DFT results

[HSE06 on r2SCAN geometries] amorphous Ga-Zn oxide (Ga:Zn = 5:1), Zn atom (bonded to 4 O at 1.93 to 2.07 Å), defect-free, quenched sample 4 (remark: such values missed their lab check; a learned potential made the glass): C_Q (e²qQ/h) of ⁶⁷Zn = 20.7 MHz
[LAK on r2SCAN geometries] amorphous InGaO_x (In/Ga = 3/1), O atom (bonded to 3 In and 1 Ga; 2.78 Å from the defect) at interstitial H (charge +1; as a hydroxyl; nearest metals Ga at 2.4 Å, In at 2.6 Å, In at 2.7 Å, In at 2.9 Å and In at 3.1 Å) (remark: such values missed their lab check; a learned potential made the glass): ¹⁷O quadrupole coupling C_Q (eQV_zz/h) = -2.74 MHz
[HSE06] O_i near the a-HfO2/a-InGaZnO4 interface, 3.2 Å into the amorphous HfO2 from interface 2, bonded to 1 Hf + 1 O at charge +2, bonded to 1 Ga + 2 In + 1 Zn at charge -2 (remark: one site in one model; the defect moves or rebonds away from this site; its depth differs with its charge; this method missed its lab check): effective correlation energy U_eff at charge state 0 = 2.21 eV
[r²SCAN] Sn-doped InSb (F-43m, 9.0×10²⁰ cm⁻³, 6.25% of In sites substituted), periodically arranged neutral impurities, cell dimensions from r2SCAN+rVV10 for the undoped crystal, no spin-orbit interaction (remark: not checked against measurements): Bloch character of the unfolded band at the Fermi energy = 68 %, contribution of tin orbitals to the band on the Fermi surface (FS) = 11 %, projected weight of the undoped band on the atom to be replaced, at the Fermi surface = 3.4 %
[HSE06 ΔSCF on r2SCAN+rVV10 geometries] hydroxylated m-HfO2(-111) with terminal and bridging OH coverages of 2.3 and 2.3 nm⁻², Ta atom (in C12H29N3Ta; bonded to 3 N, and to 2 O of the surface) of the adsorbed product of the step O-H* + Ta(NtBu)(NEt2)3 → O-Ta(NtBu)(NEt2)2* + HNEt2, adsorption density 0.76 nm⁻² (remark: not checked against measurements; the product may have lower forms; less sure for a transition metal in a compound): core-level Ta 4f7/2 binding-energy shift (relative to Ta bonded to 4 N in gaseous Ta(NtBu)(NEt2)3) = 1.29 eV
[r²SCAN] amorphous InZnO_x (In/Zn = 1/5), 12 non-hydroxyl O atoms (those within 4 Å of the defect) at interstitial H (charge +1; as a hydroxyl; nearest metals Zn at 2.2 Å, Zn at 2.4 Å, Zn at 2.4 Å, Zn at 2.7 Å and In at 2.7 Å) (remark: not checked against measurements; a learned potential made the glass; includes a lasting rearrangement of the glass; without the cell's charged background, about 0.2 eV higher per unit of positive charge): average initial-state O 1s core-level binding energy shift relative to the same atoms in the defect-free structure = 0.26 eV
[r2SCAN+rVV10] ZnF2 (110), reaction Zn* + 2 F* + 2 CH3CN(g) → Zn vacancy + ZnF2(CH3CN)2(g) at a top Zn atom (originally bonded to 5 F), 1.65 nm² slab cell (remark: not checked against measurements): total reaction energy per atom removed = 2.76 eV
[RPBE on rescaled rev-vdW-DF2 geometries] O diffusion toward the surface at the Si-terminated (011) face of RhSi in the MnP-type structure, axes b < a < c, weakest-bound atom of a 5.1 O atoms/nm² adlayer (4 per cell), rest left on the surface, from its most stable site within 2.15 Å below the surface to its most stable surface site (remark: not checked against measurements; the saddle leads to a state with a displaced host atom): energy barrier for the entire pathway, neglecting zero-point vibrational energy = 0.44 eV
[ωB97M-V/SMD//B3LYP-D4] the intermediate in the aqueous cleavage of the Si-O bond of Si(OH)3-OH by OH⁻, 2 further explicit waters, etchant at 1 mol/L, associative path; at this point: adduct: Si-O Wiberg bond order (bond to the leaving group) = 0.57, IAO atomic charge at the Si centre = 1.87 e, IAO atomic charge on the departing O atom = -0.97 e
[r2SCAN+rVV10] ZnEt2 adsorbed on bare rutile GeO2(110), coverage 0.93 per nm², intact (remark: at best metastable, as a reacted form is lower in r2SCAN+rVV10): shortest bond from adsorbate Zn to surface O = 2.15 Å, largest change in d(Zn–C) from the free to the adsorbed molecule = 0.052 Å, largest change in d(C–H) from the free to the adsorbed molecule = 0.040 Å, largest C-C bond length change, adsorbed minus free molecule = -0.013 Å
[harmonic transition-state theory on RPBE//rev-vdW-DF2] CH3N(ads) → CH3(ads) + N(ads) on tetragonal MoSi2(110) (Mo/Si termination): log10 of the forward rate constant in s⁻¹ at 200 °C = -4.0, log10 of the forward rate constant in s⁻¹ at 300 °C = -1.1, log10 of the forward rate constant in s⁻¹ at 400 °C = 1.0, log10 of the reverse rate coefficient in s⁻¹ per surface site at 300 °C, for unit coverages of the reacting species = -0.1
[DD-r2SCAN] alpha-Ge, palladium substitutional (PdGe), N↑ − N↓ equivalent to 0 μB at q = 0 and 1 μB at q = -1 (remark: the spin is unsure; such values missed their lab check): Franck–Condon relaxation energy in charge state 0 after a vertical transition from charge state -1 = 0.15 eV, Huang–Rhys factor in charge state 0, starting from the geometry of charge state -1 = 18, effective vibrational energy ħΩ of the charge 0 state along the 0/-1 configuration coordinate = 9 meV, Franck–Condon relaxation energy in charge state -1 after a vertical transition from charge state 0 = 0.07 eV, Huang–Rhys factor in charge state -1, starting from the geometry of charge state 0 = 10, effective vibrational energy ħΩ of the charge -1 state along the 0/-1 configuration coordinate = 7 meV
[optB88-vdW//rev-vdW-DF2] adsorbed AlH(CH3) → adsorbed Al(CH3) + adsorbed H on η2-CuAl(001) with Al/Cu termination, lattice axes labelled so that b < c < a (remark: the same calculation in rev-vdW-DF2 missed its lab check): activation energy from the adsorbed reactant = 0.86 eV
[r2SCAN+rVV10 on r2SCAN geometries] interstitial Ni in amorphous ZrSiO4, charge state +3, E_F at midgap, averaged over the lowest-energy site of each cell (remark: not checked against measurements; a learned potential made the glass; charge or spin leaves the guest in some cells; an electronic state is unsure): dissolution energy relative to bulk Ni = 2.42 eV, solution energy relative to an isolated Ni atom = -2.43 eV
[TASK] Si vacancy with added H near the interface of pseudomorphic Si0.5Ge0.5 on Si(001), in the silicon, 3.4 Å away from interface 1 (remark: one site in one model; the same calculation in HSE06 missed its lab check): trap energy E_T − E_V for the 0/-1 transition, with respect to the Si0.5Ge0.5 valence band = 0.18 eV
[r²SCAN] amorphous indium gallium zinc oxide with an atomic ratio of In:Ga:Zn = 3:2:1, In atom (bonded to 6 O; 3.96 Å from the defect) at an O vacancy with two H 2.1 and 4.1 Å away (charge +2; as one H on metal and a hydroxyl; the missing O was bonded to 1 In and 2 Ga; the metals nearest to the vacant site are Ga at 2.4 Å, In at 2.5 Å, Ga at 2.6 Å, In at 3.2 Å and In at 3.3 Å) (remark: such values missed their lab check, which had only other elements; a learned potential made the glass): C_Q(¹¹⁵In) = 132 MHz, quadrupolar asymmetry parameter η_Q = 0.82
[r2SCAN on r2SCAN+rVV10 geometries] amorphous Na2Si2O5, one H2O molecule, at one cell's bottleneck, in a ring of 4 Na, 2 Si and 6 O atoms, centred 0.4 Å from the nearest atom of the undisturbed glass, closest contact H to O 1.60 Å (remark: not checked against measurements; a learned potential made the glass; bonds of the glass change; for the intact gas, which may also react with the glass; a lower path may be missing): gas permeation barrier, taken as the maximum insertion energy along the easiest path through the glass with respect to the free gas = 0.38 eV, diffusion activation energy E_D (maximum along the most favourable pathway through the glass, measured from the most stable site) = 1.39 eV
[PBEsol on rescaled r2SCAN geometries] TiSi2 (space group Cmcm, No. 63), unsupported 1.82-nm-thick nanosheet with (110) faces, made, 32 atomic layers, symmetric Si termination, as-cut d_12 = 0.40 Å to the subsurface Si layer (remark: this method missed its lab check on elements' work functions): work function = 4.95 eV
[PBEsol] MgO in the rock-salt structure with Cd occupying 2 of the 16 Mg sites in the cell, one quasi-random cell, stress-free, space group Fmmm, pseudocubic axes a ≤ b ≤ c, single domain at 0 K and fixed strain (remark: not checked against measurements; r2SCAN+rVV10 misses the rise in permittivity seen in real (Be,Mg)O films): dielectric constant along c between fields of ±1 MV/cm = 12.6, polarization change ΔP along c under an applied field of 1 MV/cm = 1.02 μC/cm2, stored energy density at 1 MV/cm along the c axis = 0.51 J/cm³
[ωB97M-V//ωB97X-D3(BJ)] gaseous Cu(acac)(PMe3), name: (acetylacetonato)(trimethylphosphine)copper: cation relaxation energy (E_relaxed − E_neutral geometry) = -0.65 eV
[PBEsol (partly with r2SCAN force constants) + T-matrix and Boltzmann transport] cubic AlAs, phosphorus interstitial defect (P_i), q = -1, defect density 1×10²⁰ cm⁻³, without phonon-carrier scattering (remark: the same calculation in r2SCAN missed its lab check on dopants that give free carriers; the defect's scattering is probably a little low; from a small supercell, whose images affect the defect strongly): mean phonon scattering rate at 0.5 THz due solely to defect-induced IFC changes = 0.10 ns⁻¹, mean phonon scattering rate at 1 THz due solely to defect-induced IFC changes = 2.5 ns⁻¹, mean phonon scattering rate at 1.5 THz due solely to defect-induced IFC changes = 29 ns⁻¹, mean phonon scattering rate at 2 THz due solely to defect-induced IFC changes = 100 ns⁻¹, mean phonon scattering rate at 3 THz due solely to defect-induced IFC changes = 86 ns⁻¹, mean phonon scattering rate at 4 THz due solely to defect-induced IFC changes = 82 ns⁻¹
[r²SCAN] zinc-blende GaAs (space group F-43m, No. 216), complex formed by carbon substituting for arsenic and a vacant arsenic site (CAs–VAs), N↑ − N↓ equivalent to 1 μB at q = -1 and 0 μB at q = -2 (remark: one charge is never the lowest (negative U); the pair isn't bound at some charges; one vibration describes it poorly; such values missed their lab check): Huang–Rhys factor in charge state -1, starting from the geometry of charge state -2 = 56, effective vibrational energy ħΩ of the charge -1 state along the -1/-2 configuration coordinate = 10 meV, Huang–Rhys factor in charge state -2, starting from the geometry of charge state -1 = 32, effective vibrational energy ħΩ of the charge -2 state along the -1/-2 configuration coordinate = 12 meV
[HSE06] C (space group Fd-3m), Ag on C's site, charge +1, spin 1, about C3v symmetry, nucleus: Ag with 12 C at 1.89 to 2.59 Å, part of the defect, 1.89 Å from the atom with the most spin (remark: transition-metal guests' couplings missed their lab check; the orbital term is left out, and may be large): axial component b of the ¹⁰⁷Ag hyperfine tensor (A_∥ = A_iso + 2b) = 22.7 MHz
[r2SCAN-D4/SMD//B3LYP-D4 with no outer waters] aqueous conversion of [Co(C3H4N2)3(H2O)3]²⁺ (octahedral, quartet, ligand bound by 3 ring N, protonated at ring N ×3) to [Co(C3H4N2)3(H2O)2]²⁺ (trigonal bipyramidal, quartet, ligand bound by 3 ring N, protonated at ring N ×3), balanced by liquid water; ligand, in any protonation state: imidazole (remark: not checked against measurements): change in standard Gibbs free energy at 25 °C = 0.3 kJ/mol